Simulation summary

With PBEsol, we obtain for nitrogen on the oxygen site (site 5 of 5) in silicon(IV) oxide (C2) (substitution level 1/24) a calculated widest gap near the Fermi level of 4.168 eV and a calculated gap between filled and empty levels of 0.603 eV. In experiments on undoped SiO2 (amorphous), the band gap is 9.1 eV.
Calculations on MoWSe$_2$Te$_2$ (P3m1) with HSE06 yield a calculated widest gap near the Fermi level of 0.710 eV and a calculated gap between filled and empty levels of 0.710 eV.
Calculations on B1 baria with PBE+D3(BJ) yield a calculated widest gap near the Fermi level of 2.074 eV and a calculated gap between filled and empty levels of 2.074 eV. In experiments on it, the band gap is 3.8 eV (cubic, 300 K).
With HSE06@PBE, we obtain for Zn$_5$Mg$_3$O$_8$ (P3m1) a calculated widest gap near the Fermi level of 3.110 eV and a calculated gap between filled and empty levels of 3.110 eV.